DFT results

compound; symmetry; system; functional; remark; result
BN; F-43m; C on B's site next to interstitial H, charge -2, atom: B with 3 N at 1.46 to 1.60 Å and 1 C at 1.59 Å, 1.6 Å from the defect; HSE06 ΔSCF on r2SCAN geometries; such values missed their lab check, which had only other elements; ΔE_B(B 1s) relative to the perfect crystal -2.89 eV
bare TiN(100); -; "B atom (in BH2; bonded to 2 H, and to N and Ti of the surface) of the adsorbed product of the step BH3 → BH2* + H*, coverage 0.86 per nm²"; RPBE ΔSCF on r2SCAN+rVV10 geometries; "not checked against measurements; the product may have lower forms"; XPS chemical shift of B 1s vs. B bonded to 3 H in BH3(g) (adsorbate-free surface work function added) -6.37 eV